First-principles data

According to HSE06, CrH2C4PO4 (Cmce) has a calculated VBM–CBM gap of 3.14 eV.